LAK on r2SCAN geometries run on a-In–Ga–Zn–O with cation ratio In:Ga:Zn = 5:1:6, O atom (bonded to 1 In, 1 Ga and 1 Zn at 1.82 to 2.12 Å), defect-free, melt-quenched sample 4 (remark: such values missed their lab check; a learned potential made the glass) finished: oxygen-17 quadrupolar coupling C_Q = 4.47 MHz
r²SCAN run on a-In–Ga–Zn–O with cation ratio In:Ga:Zn = 4:2:3, O atom (bonded to 2 In and 1 Zn; 2.62 Å from the defect) at an O vacancy holding two H (charge 0; as two H on metals; the missing O was bonded to 4 In; nearest metals In at 2.1 Å, In at 2.2 Å, In at 2.6 Å, In at 2.6 Å and In at 3.3 Å) (remark: such values missed their lab check; a learned potential made the glass) finished: oxygen-17 quadrupolar coupling C_Q = 4.54 MHz, quadrupole asymmetry parameter η = 0.12
LAK on r2SCAN geometries run on low-density non-crystalline InGaZnO4 (mass density 5.53 g/cm³), O atom (bonded to 3 In; 3.80 Å from the defect) at an O vacancy holding two H (charge +2; as one H on metal and a hydroxyl; the missing O was bonded to 1 In, 1 Ga and 1 Zn; nearest metals Zn at 1.9 Å, In at 2.1 Å, Ga at 2.7 Å, Zn at 3.4 Å and Zn at 3.4 Å) (remark: such values missed their lab check; a learned potential made the glass) finished: oxygen-17 quadrupolar coupling C_Q = 3.91 MHz
r2SCAN with semicore states run on amorphous oxide of In and Zn in the atomic ratio 2:1, O atom (bonded to 3 In and 1 Zn at 2.04 to 2.24 Å), defect-free, melt-quenched sample 1 (remark: such values missed their lab check; a learned potential made the glass) finished: oxygen-17 quadrupolar coupling C_Q = 2.86 MHz
HSE06 on r2SCAN geometries run on a-In–Ga–Zn–O with cation ratio In:Ga:Zn = 1:3:6, O atom (bonded to 1 Ga and 3 Zn at 1.87 to 2.14 Å), defect-free, melt-quenched sample 2 (remark: such values missed their lab check; a learned potential made the glass) finished: oxygen-17 quadrupolar coupling C_Q = 2.33 MHz
LAK on r2SCAN geometries run on a-In–Ga–Zn–O with cation ratio In:Ga:Zn = 2:1:1, O atom (bonded to 3 In and 1 Ga; 3.44 Å from the defect) at an O vacancy (charge 0; the missing O was bonded to 2 In and 2 Zn; nearest metals Zn at 1.6 Å, In at 1.9 Å, In at 2.2 Å, Zn at 2.4 Å and In at 3.5 Å) (remark: such values missed their lab check; a learned potential made the glass) finished: oxygen-17 quadrupolar coupling C_Q = -3.37 MHz
r²SCAN run on amorphous In-Ga-Zn oxide (In:Ga:Zn = 2:2:1), O atom (bonded to 3 In and 1 Ga; 3.91 Å from the defect) at interstitial H (charge +1; as a hydroxyl; nearest metals In at 2.6 Å, In at 2.8 Å, In at 2.9 Å, In at 3.0 Å and Ga at 3.1 Å) (remark: such values missed their lab check; a learned potential made the glass) finished: oxygen-17 quadrupolar coupling C_Q = -1.85 MHz, quadrupole asymmetry parameter η = 0.55
HSE06 on r2SCAN geometries run on amorphous oxide of In and Zn in the atomic ratio 1:1, O atom (bonded to 4 In; 3.33 Å from the defect) at interstitial H (charge +1; as a hydroxyl; nearest metals In at 2.6 Å, Zn at 2.6 Å, In at 2.7 Å, In at 2.9 Å and In at 3.0 Å) (remark: such values missed their lab check; a learned potential made the glass; includes a lasting rearrangement of the glass) finished: oxygen-17 quadrupolar coupling C_Q = -1.60 MHz
HSE06 on r2SCAN geometries run on amorphous In-Ga-Zn oxide (In:Ga:Zn = 1:3:2), O atom (of a hydroxyl; neighbours Ga at 1.85 Å (which has 4 O), Zn at 2.00 Å (3 O); H at 0.983 Å; 0.98 Å from the defect) at interstitial H (charge -1; as a hydroxyl; nearest metals Ga at 2.5 Å, Zn at 2.5 Å, Ga at 2.6 Å, In at 3.0 Å and Zn at 3.4 Å) (remark: such values missed their lab check; a learned potential made the glass; metals trap two of the electrons, and in HSE06 such forms are almost never as stable as charge +1) finished: oxygen-17 quadrupolar coupling C_Q = -6.33 MHz, quadrupole asymmetry parameter η = 0.86
LAK on r2SCAN geometries run on amorphous Ga2O3, O atom (bonded to 4 Ga; 2.87 Å from the defect) at an O vacancy (charge 0; the missing O was bonded to 2 Ga; nearest metals Ga at 1.3 Å, Ga at 1.6 Å, Ga at 3.0 Å, Ga at 3.5 Å and Ga at 3.7 Å) (remark: such values missed their lab check; a learned potential made the glass; includes a lasting rearrangement of the glass; the sign means little, as η is near 1) finished: oxygen-17 quadrupolar coupling C_Q = 1.79 MHz
r²SCAN run on a-In–Ga–Zn–O with cation ratio In:Ga:Zn = 10:1:1, O atom (bonded to 3 In and 1 Zn; 3.29 Å from the defect) at interstitial H (charge +1; as a hydroxyl; nearest metals In at 2.6 Å, In at 2.6 Å, Ga at 2.7 Å, In at 3.1 Å and Zn at 3.2 Å) (remark: such values missed their lab check; a learned potential made the glass; the sign means little, as η is near 1) finished: oxygen-17 quadrupolar coupling C_Q = 1.93 MHz, quadrupole asymmetry parameter η = 0.91
r²SCAN run on amorphous In-Ga oxide (In:Ga = 1:1), O atom (bonded to 1 In and 2 Ga; 2.72 Å from the defect) at interstitial H (charge +1; as a hydroxyl; nearest metals Ga at 2.4 Å, In at 2.7 Å, Ga at 3.0 Å, Ga at 3.0 Å and In at 3.1 Å) (remark: such values missed their lab check; a learned potential made the glass) finished: oxygen-17 quadrupolar coupling C_Q = 5.75 MHz, quadrupole asymmetry parameter η = 0.24
r²SCAN run on a-In–Ga–Zn–O with cation ratio In:Ga:Zn = 1:4:1, O atom (bonded to 3 Ga and 1 Zn at 1.86 to 2.24 Å), defect-free, melt-quenched sample 2 (remark: such values missed their lab check; a learned potential made the glass) finished: oxygen-17 quadrupolar coupling C_Q = 1.32 MHz, quadrupole asymmetry parameter η = 0.33
LAK on r2SCAN geometries run on amorphous In-Ga oxide (In:Ga = 2:1), O atom (bonded to 2 In and 2 Ga; 3.65 Å from the defect) at interstitial H (charge +1; as a hydroxyl; nearest metals In at 2.5 Å, In at 2.6 Å, Ga at 2.6 Å, In at 2.6 Å and In at 2.7 Å) (remark: such values missed their lab check; a learned potential made the glass) finished: oxygen-17 quadrupolar coupling C_Q = 2.44 MHz
r²SCAN run on a-In–Ga–Zn–O with cation ratio In:Ga:Zn = 1:1:2, O atom (bonded to 1 In, 1 Ga and 2 Zn at 1.86 to 2.31 Å), defect-free, melt-quenched sample 5 (remark: such values missed their lab check; a learned potential made the glass) finished: oxygen-17 quadrupolar coupling C_Q = 3.25 MHz, quadrupole asymmetry parameter η = 0.45
LAK on r2SCAN geometries run on a-In–Ga–Zn–O with cation ratio In:Ga:Zn = 4:1:1, O atom (bonded to 3 In and 1 Zn; 3.35 Å from the defect) at an O vacancy holding one H (charge +1; as H on metal; the missing O was bonded to 1 In and 2 Ga; nearest metals Ga at 1.8 Å, In at 2.3 Å, Ga at 2.7 Å, In at 3.6 Å and In at 3.6 Å) (remark: such values missed their lab check; a learned potential made the glass; the sign means little, as η is near 1) finished: oxygen-17 quadrupolar coupling C_Q = 2.90 MHz
r²SCAN run on amorphous oxide of Ga and Zn in the atomic ratio 2:1, O atom (bonded to 2 Ga and 1 Zn; to 2 Ga and 2 Zn without the defect; 2.89 Å from the defect) at an O vacancy holding one H (charge -1; as H on metal; the missing O was bonded to 2 Ga and 1 Zn; nearest metals Ga at 1.3 Å, Ga at 2.0 Å, Zn at 2.1 Å, Ga at 3.1 Å and Ga at 3.3 Å) (remark: such values missed their lab check; a learned potential made the glass; metals trap two of the electrons, and in HSE06 such forms are almost never as stable as charge +1; the sign means little, as η is near 1) finished: oxygen-17 quadrupolar coupling C_Q = 4.35 MHz, quadrupole asymmetry parameter η = 0.94
LAK on r2SCAN geometries run on a-In–Ga–Zn–O with cation ratio In:Ga:Zn = 2:1:2, O atom (bonded to 1 Ga and 2 Zn; to 1 In and 2 Zn without the defect; 2.68 Å from the defect) at interstitial H (charge -1; as a hydroxyl; nearest metals Ga at 2.5 Å, Ga at 2.6 Å, Zn at 2.7 Å, Zn at 2.7 Å and Zn at 3.0 Å) (remark: such values missed their lab check; a learned potential made the glass; it may ionize in a larger cell; metals trap two of the electrons, and in HSE06 such forms are almost never as stable as charge +1; includes a lasting rearrangement of the glass) finished: oxygen-17 quadrupolar coupling C_Q = 4.26 MHz